Simulation summary

α-quartz SiO2 (P3221), B on Si's site next to P on Si's site, charge -1, spin 1/2, about C1 symmetry, nucleus: O with 1 B at 1.46 Å and 1 Si at 1.59 Å, 3.82 Å from the atom with the most spin by PBEsol on HSE06 geometries (remark: this charge is never the stable one) → isotropic ¹⁷O hyperfine coupling a -7.06 MHz, axial ¹⁷O hyperfine coupling b (A∥ = a + 2b) -2.70 MHz, quadrupole coupling eQVzz/h of ¹⁷O -5.59 MHz, net spin on the atom (in its Voronoi cell) 0.016 electrons
baddeleyite-type HfO$_{2}$, complex of a H interstitial defect and a N interstitial defect, charge -1, spin 1/2, about C1 symmetry, nucleus: O with 3 Hf at 2.03 to 2.06 Å, 4.36 Å from the atom with the most spin by HSE (remark: this charge is never the stable one) → isotropic ¹⁷O hyperfine coupling a -9.58 MHz, axial ¹⁷O hyperfine coupling b (A∥ = a + 2b) -3.74 MHz, quadrupole coupling eQVzz/h of ¹⁷O -1.15 MHz, field-gradient asymmetry η 0.86, net spin on the atom (in its Voronoi cell) 0.021 electrons, net s spin on the atom (in its PAW sphere) 0.001 electrons